DFT results

When ditellurium iodide (C2/m) (+6.75% shear strain between [001] and [010]) is calculated with MVS, the theoretical direct band gap is 1.433 eV.

We ran HSE06 on a 2D sheet of cadmium iodide and found that its theoretical direct band gap is 3.688 eV.

We ran BEEF-vdW on Cs<sub>2</sub>AuI<sub>3</sub>Br<sub>2</sub> (P-1) and found that its theoretical direct band gap is 0.296 eV.

We ran PBEsol+D3(BJ) on C<sub>14</sub>H<sub>4</sub>S<sub>12</sub> (P-1) and found that its theoretical direct band gap is 0.979 eV.

We ran GW (G₀W₀@r2SCAN) on CsGeSbBr<sub>6</sub> (P312) and found that its theoretical direct band gap is 4.388 eV.

When Sn<sub>3</sub>S<sub>2</sub>Se<sub>4</sub> (P3m1) is calculated with LDA, the theoretical direct band gap is 0.901 eV.

When TiRuAl2 (F-43m) (+1.5% biaxial strain in the (111) plane) is calculated with vdW-DF-C09, the theoretical direct band gap is 0.469 eV.

When Ba<sub>4</sub>SbTe<sub>2</sub>Br (I4/mmm) is calculated with PBEsol0, the theoretical direct band gap is 1.849 eV.